crystal; symmetry; system; functional; calculated energy band gap [eV]
AuRb5O2Te; P4/mmm, no. 123; -; RS-DDH; 3.30
ordered Cd0.2Hg0.8S0.8Te0.2; I-4m2, no. 119; -; HSE06; 0.16
MgSc2Co; P4/mmm; -; HISS; 0.00
(10-10) intermetallic Y3Ni2CuAl3 surface; P-62m, no. 189; film thickness 18.1 Å; HSE06; 0.00
barium palladium oxide BaPdO3; C2/m, no. 12; (010)-oriented surface, film thickness 11.3 Å; HSE06; 2.77
titanium vanadium oxide TiVO4; Pmc2_1, no. 26; (010)-oriented surface, film thickness 8.7 Å; HSE06; 2.39
calcium lanthanum nitride Ca5LaN4; C2/m, no. 12; (010)-oriented surface, film thickness 7.2 Å; WC; 0.00
Nb3TeI7; P3m1, no. 156; sheet, 1 layer thick; LDA; 0.58